First-principles data

Within PBEsol on r2SCAN+rVV10 geometries, a free-standing (001) film of 12 cation layers cut from polar orthorhombic (Pca21) HfO2 (polar axis c, 1×2 cell, with 1 × (O²⁻ added on the positive face and O²⁻ taken off on the negative face) per 52 Å² cell) (remark: not checked against measurements) is found to have a surface energy (mean of both faces) of 1.94 J m-2, an energy difference E − Em (m: bulk monoclinic P21/c phase) of 324.5 meV per cation, a parent-crystal ΔE vs. bulk monoclinic (P21/c) of 60.0 meV per cation and a ΔE_vac (P+ surface minus P− surface) of -0.01 eV.

Within HSE06 on r2SCAN+rVV10 geometries, a free-standing (100) film of 8 cation layers cut from tetragonal (P42/nmc) ZrO2 (indexed on a 3.6 × 3.6 × 5.2 Å cell, with 3 × (O replaced by NH) on each face per 37 Å² cell) (remark: not checked against measurements; it may have no barrier to the lower form; only metastable) is found to have a surface energy (mean of both faces, relative to the crystal and free NH3 and H2O at 0 K) of 2.60 J m-2 and a total energy referenced to the monoclinic (P21/c) bulk crystal and isolated NH3 and H2O at T = 0 K of 854.9 meV per cation.

Within LDA on r2SCAN+rVV10 geometries, an unsupported (112) nanosheet comprising 10 cationic layers of t-Hf0.5Zr0.5O2 (P42/nmc) (indices in the a, b, c = 3.6, 3.6, 5.2 Å setting, Hf/Zr alternating plane by plane, adsorbate-free) (remark: not checked against measurements; it may have no barrier to the lower form; only metastable) is found to have a surface energy (mean of both faces) of 1.86 J m-2, an energy difference E − Em (m: bulk monoclinic P21/c phase) of 509.3 meV per cation and an abs. face-to-face vacuum-level offset of 0.00 eV.